First-principles data

YbSiBr6 in P-1, No. 2
functional: r²SCAN+rVV10
remark: the magnetic order is undecided
maximum local moment m_max: 0.51 μ_B
spontaneous magnetization: 0.02 T
Fermi-level spin polarization magnitude: 100 %
magnetic energy difference ΔE = E_other − E_FM (lowest-energy other order): 0.0 meV per magnetic atom